Computed values

crystal; symmetry; system; method; remark; result
RhSi (rhodium silicide); Pnma, no. 62; (101) facet, outer planes as cut: Si/Si/Rh2/Rh2 at depths of 0.0/0.5/0.7/2.4 Å, axes: 5.6 × 3.1 × 6.4 Å; RPBE//rev-vdW-DF2; not checked against measurements; work function 4.85 eV
clean W(110); -; inhibitor layer of methanethiol (bound by MeSH → CH3S* + ½ H2), 1.48 nm² cell; optB88-vdW//r2SCAN+rVV10; "r2SCAN+rVV10 missed its lab check on layers' densities and losses; its electronic state is in doubt"; "reaction energy per added molecule (from 4.7 to 6.1 per nm²) -1.91 eV; reaction energy per added molecule (from 6.1 to 6.7 per nm²) -0.97 eV; reaction energy per added molecule (from 6.7 to 7.4 per nm²) -1.27 eV; reaction energy per added molecule (from 7.4 to 8.1 per nm²) -0.49 eV; reaction energy per added molecule (from 8.1 to 8.8 per nm²) 0.17 eV"
dissociative electron attachment to gas-phase AsOCl3 yielding Cl⁻ and AsOCl2; -; -; r2SCAN-D4//ωB97X-D3(BJ); not checked against measurements; thermochemical threshold energy at 0 K -0.83 eV
monoclinic HfO2; P21/c; Rh on Hf's site, net spin 1 μB at charge -2 and 0 μB at charge -3, in a metastable form at charge -2; HISS; "the host also self-traps holes; such values missed their lab check"; emission width at 0 K (hole capture at charge -3) 0.50 eV
wurtzite AlN with 16.7% Sc on the cation sublattice; -; (0001) film at +1% biaxial strain, one quasi-random Al40Sc8N48 cell; r2SCAN; the same calculation in r2SCAN+rVV10 missed its lab check; "optical permittivity perpendicular to c 4.60; optical permittivity along c 4.81"
alpha-Al2O3; R-3c, no. 167; Ag replacing Al, charge -2, Ag relaxed off the site, no free-carrier scattering, 1e20 defects/cm³, averaged over directions; PBEsol (partly with r2SCAN force constants) + T-matrix and Boltzmann transport; "the same calculation in r2SCAN missed its lab check on dopants that give free carriers; may not be converged in the phonon mesh"; lattice thermal conductivity at 300 K (with only the defect's mass change) 28.7 W/(m K)
wurtzite AlN with Sc on 33.3% of the cation sites; -; (0001) film at +2% biaxial strain, one quasi-random Al32Sc16N48 cell, single domain; PBEsol; not checked against measurements; "elastic constant C11 284 GPa; elastic constant C12 141 GPa; elastic constant C13 131 GPa; elastic constant C33 136 GPa; elastic constant C44 114 GPa"
ZrO2:Be (6.25 cat%) in the monoclinic P21/c phase with compensating V_O on 3.12% of sites; -; stress-free, one quasi-random Zr30Be2O62 cell; r2SCAN+rVV10; not checked against measurements; energy relative to the polar Pca21 phase -42.2 meV per formula unit
amorphous 2:1:1 indium-gallium-zinc oxide; -; "In atom (neighbours O at 2.18, 2.21, 2.27, 2.32, 2.34 and 2.45 Å; nearest metal Zn at 3.03 Å; 4.38 Å from the defect) at an O vacancy (charge +1; the missing O was bonded to 1 In and 2 Ga; nearest metals Ga at 1.8 Å, In at 2.0 Å, Ga at 2.2 Å, Zn at 3.4 Å and In at 3.6 Å)"; r2SCAN; "not checked against measurements; a learned potential made the glass; this method's Ga and In couplings were 30 to 70% too small in two measured radicals; the isotropic part lacks core polarization; this form is never the stable one in HSE06"; "isotropic ¹¹⁵In hyperfine coupling 135 MHz; principal ¹¹⁵In hyperfine value (smallest in size) 134 MHz; principal ¹¹⁵In hyperfine value (middle in size) 134 MHz; principal ¹¹⁵In hyperfine value (largest in size) 138 MHz"
process e⁻ + AsH(OH) → AsH⁻ + OH (DEA, gas phase); -; -; PBE0-D3(BJ)//ωB97X-D3(BJ); not checked against measurements; thermochemical threshold energy at 0 K 2.19 eV
monoclinic As2Se3; -; Hf replacing As, on the 4e site with 3 Se neighbours at a mean 2.42 Å; r2SCAN+rVV10; -; "distance from the Hf atom to its nearest neighbour, Se (charge -3) 2.50 Å; displacement of the Hf atom from the lattice site (charge -3) 0.81 Å"
the reaction CCHCHCHCC* + O* → CCCHCHCC* + OH* on Mo(321); -; -; RPBE//rev-vdW-DF2; not checked against measurements; reaction energy (each species adsorbed separately) 0.34 eV
aqueous reaction in which H3PO4 breaks the Ge-Ge bond of the Ge model cluster Ge(GeH3)(OH)2-GeH3; -; 3 further explicit waters, etchant at 1 mol/L, associative path; ωB97M-V/SMD//B3LYP-D4; this method missed its lab check; electronic energy of the product complex relative to the separated reactants -65.2 kJ/mol
NH2/NH-terminated β-Si3N4(0001) (6.0 NH2 nm⁻², 6.0 NH nm⁻²); -; band of the symmetric N-H stretch of NH2 bonded to Hf and Si (one mode per cell) at the reacting site after the step N-H* + Hf(NMe2)4 → N-Hf(NMe2)3* + HNMe2, 1.5 nm² cell; rev-vdW-DF2; "not checked against measurements; the product may have lower forms"; infrared intensity (per cell, field normal to the surface) 0.0 km/mol
gas-phase reaction HfCp2Me2 + NH3 → HfCp2Me(NH2) + CH4; -; -; PBE0-D3(BJ); -; "magnitude of the transition state's imaginary frequency 1399 cm-1; N-H distance in the transition state (breaking bond) 1.283 Å; Hf-C distance in the transition state (breaking bond) 2.736 Å; C-H distance in the transition state (forming bond) 1.404 Å; Hf-N distance in the transition state (forming bond) 2.255 Å"
S-substituted ZnO (P63mc, O-site dopant fraction 6.25%, dopant concentration 2.6×10²¹ cm⁻³); -; periodic array of neutral dopants, at the undoped r2SCAN lattice, no spin-orbit coupling; LAK on r2SCAN geometries; not checked against measurements; "shift of the valence band edge on doping (aligned at the host's cores) 0.299 eV; spectral weight kept by the valence band edge 57 %; share of the valence band edge on S 20 %; shift of the conduction band edge on doping (aligned at the host's cores) 0.207 eV; spectral weight kept by the conduction band edge 94 %; share of the conduction band edge on S 2.4 %"